Computed values

compound	space group	case	functional	remark	result
one Pd atom on free-standing graphene with a divacancy whose 4 rim atoms each carry one H	-	-	RPBE on r2SCAN+rVV10 geometries	the same calculation in r2SCAN+rVV10 missed its lab check	E_b at the lowest-energy site, relative to the free atom (positive = bound) 1.06 eV; energy at the penetration transition state, referenced to the free atom 0.39 eV; energy at the most stable site relative to an adatom on the pristine sheet -0.41 eV; transition-state energy for passing through the sheet, relative to an adatom on the pristine sheet 1.05 eV
single Pt atom on free-standing monolayer 1H-MoS2 with a single Mo vacancy	-	-	RPBE on r2SCAN+rVV10 geometries	the same calculation in r2SCAN+rVV10 missed its lab check	E_b at the lowest-energy site, relative to the free atom (positive = bound) 6.91 eV; energy at the penetration transition state, referenced to the free atom -6.33 eV; energy at the most stable site relative to an adatom on the pristine sheet -4.78 eV; transition-state energy for passing through the sheet, relative to an adatom on the pristine sheet -4.19 eV
single Sb atom on freestanding monolayer 1H-MoTe2 with an O_Te substitutional defect in the upper face	-	-	r2SCAN+rVV10	this method missed its lab check	E_b at the lowest-energy site, relative to the free atom (positive = bound) 0.53 eV; energy at the penetration transition state, referenced to the free atom 1.88 eV; most favourable site energy per Sb atom relative to bulk Sb 2.26 eV; relative energy of the pass-through transition state (zero: Sb atom in its bulk) 4.67 eV; energy at the most stable site relative to an adatom on the pristine sheet -0.12 eV; transition-state energy for passing through the sheet, relative to an adatom on the pristine sheet 2.29 eV
isolated Fe atom on a suspended pristine GaS monolayer	-	-	rev-vdW-DF2 on r2SCAN+rVV10 geometries	the same calculation in r2SCAN+rVV10 missed its lab check	E_b at the lowest-energy site, relative to the free atom (positive = bound) 2.97 eV; energy at the penetration transition state, referenced to the free atom -0.75 eV
one W atom on free-standing pristine monolayer 1H-MoS2, at 4% biaxial tension	-	-	rev-vdW-DF2 on r2SCAN+rVV10 geometries	the same calculation in r2SCAN+rVV10 missed its lab check	E_b at the lowest-energy site, relative to the free atom (positive = bound) 5.35 eV; energy at the penetration transition state, referenced to the free atom -3.65 eV
single Ta atom on suspended single-layer 1T-SnS2 with one V_S in the top face	-	-	HSE06+rVV10 on r2SCAN+rVV10 geometries	the same calculation in r2SCAN+rVV10 missed its lab check; may not be converged	E_b at the lowest-energy site, relative to the free atom (positive = bound) 8.79 eV; energy at the penetration transition state, referenced to the free atom -5.98 eV; energy at the most stable site relative to an adatom on the pristine sheet -1.80 eV; transition-state energy for passing through the sheet, relative to an adatom on the pristine sheet 1.01 eV
Al adatom on a free-standing 1H-MoS2 monolayer with two neighbouring V_S2 column vacancies, top and bottom S missing in each	-	-	r2SCAN+rVV10	this method missed its lab check	E_b at the lowest-energy site, relative to the free atom (positive = bound) 3.31 eV; energy at the penetration transition state, referenced to the free atom -2.07 eV; most favourable site energy per Al atom relative to bulk Al 0.42 eV; relative energy of the pass-through transition state (zero: Al atom in its bulk) 1.67 eV; energy at the most stable site relative to an adatom on the pristine sheet -1.74 eV; transition-state energy for passing through the sheet, relative to an adatom on the pristine sheet -0.49 eV
Cu adatom on free-standing 1L 1H-WS2 with a WS6 nanopore (one W and all six S bonded to it absent)	-	-	HSE06+rVV10 on r2SCAN+rVV10 geometries	the same calculation in r2SCAN+rVV10 missed its lab check; the empty opening is metastable	E_b at the lowest-energy site, relative to the free atom (positive = bound) 4.73 eV; energy at the most stable site relative to an adatom on the pristine sheet -3.77 eV
one Nb atom on free-standing pristine monolayer 1H-MoS2	-	-	RPBE on r2SCAN+rVV10 geometries	the same calculation in r2SCAN+rVV10 missed its lab check; a lower state that displaces an atom of the sheet isn't counted	E_b at the lowest-energy site, relative to the free atom (positive = bound) 2.16 eV
NiAl	Pm-3m	C-C pair (C off-centre on a vacant Ni site), CsCl type structure, 108-site supercell, 3.43 Å apart, on lattice sites 2.86 Å apart, sharing no host neighbours, each C beside 1 Ni and 4 Al	PBEsol on rescaled r2SCAN geometries	not checked against measurements; the lone C has another site of nearly the same energy; may include binding to the vacancy beside C	binding energy (positive for attraction) 0.365 eV
In adatom on free-standing graphene with a F-passivated six-atom pore (one ring missing), one F on each of the 6 rim atoms	-	-	HSE06+rVV10 on r2SCAN+rVV10 geometries	the same calculation in r2SCAN+rVV10 missed its lab check; a lower state that displaces an atom of the sheet isn't counted	E_b at the lowest-energy site, relative to the free atom (positive = bound) 0.96 eV; energy at the most stable site relative to an adatom on the pristine sheet -0.02 eV
single Mo atom on a suspended 1T-PtSe2 monolayer containing a single Pt vacancy	-	-	RPBE on r2SCAN+rVV10 geometries	the same calculation in r2SCAN+rVV10 missed its lab check; a much deeper state that heals the lattice may be missing; a lower state that displaces an atom of the sheet isn't counted	E_b at the lowest-energy site, relative to the free atom (positive = bound) 5.45 eV; energy at the most stable site relative to an adatom on the pristine sheet -4.29 eV
Na single atom on pristine 1T-phase PtS2 monolayer, free-standing	-	-	HSE06+rVV10 on r2SCAN+rVV10 geometries	the same calculation in r2SCAN+rVV10 missed its lab check	E_b at the lowest-energy site, relative to the free atom (positive = bound) 1.75 eV; energy at the penetration transition state, referenced to the free atom 3.17 eV
Zn single atom on pristine 1T-phase ZrS2 monolayer, free-standing	-	-	r2SCAN+rVV10	this method missed its lab check; may not be converged	E_b at the lowest-energy site, relative to the free atom (positive = bound) 0.33 eV; energy at the penetration transition state, referenced to the free atom 2.42 eV; most favourable site energy per Zn atom relative to bulk Zn 1.36 eV; relative energy of the pass-through transition state (zero: Zn atom in its bulk) 4.10 eV
K adatom on suspended graphene with a V_4 vacancy (a C atom plus its three nearest neighbours)	-	-	RPBE on r2SCAN+rVV10 geometries	the same calculation in r2SCAN+rVV10 missed its lab check	E_b at the lowest-energy site, relative to the free atom (positive = bound) 2.40 eV; energy at the penetration transition state, referenced to the free atom 1.34 eV; energy at the most stable site relative to an adatom on the pristine sheet -1.51 eV; transition-state energy for passing through the sheet, relative to an adatom on the pristine sheet 2.22 eV
single Y adatom on freestanding monolayer graphene with a divacancy edged by 4 alternating N and O dopants	-	-	rev-vdW-DF2 on r2SCAN+rVV10 geometries	the same calculation in r2SCAN+rVV10 missed its lab check	E_b at the lowest-energy site, relative to the free atom (positive = bound) 6.20 eV; energy at the penetration transition state, referenced to the free atom -4.33 eV; energy at the most stable site relative to an adatom on the pristine sheet -4.50 eV; transition-state energy for passing through the sheet, relative to an adatom on the pristine sheet -2.63 eV